Simulation summary

r2SCAN+U shifted to the HSE06 gap predicts that BaFeTeO6 (space group P312) has an absorption coefficient at 589 nm from direct transitions of 8.3 per μm.

HSE06 gives In vacancy in wurtzite InAs (space group P63mc) a transition level (+1/+3) above Ev of 0.10 eV and a transition level (+1/+3) below Ec of 0.37 eV.

r2SCAN+rVV10 predicts that SnBi2Po4 (space group R-3m) has an energy above the hull (EAH) of 0.0 meV per atom.

r2SCAN gives CaYPdPt (space group Amm2) a Pt-site Vzz of 16.7 ×10²¹ V/m² and an EFG asymmetry (Pt) of 0.02.